Computed values

formula	space group	theory	result
Bi1 O6 Sr1 Te1	P-31c	DFT-r2SCAN	n(Bi 6s) per atom summed over filled states 1.5; occupied Bi 6s band centre relative to the VBM -8.98 eV; n(Bi 6p) per atom summed over filled states 1.2; occupied Bi 6p band centre relative to the VBM -4.80 eV; n(Te 5s) per atom summed over filled states 0.7; occupied Te 5s band centre relative to the VBM -10.27 eV
Ni4N	Pm-3m	DFT-r2SCAN	n(Ni 3d) per atom summed over filled states 8.7; occupied Ni 3d band center relative to the Fermi level -2.00 eV; n(N 2p) per atom summed over filled states 4.3; occupied N 2p band center relative to the Fermi level -7.00 eV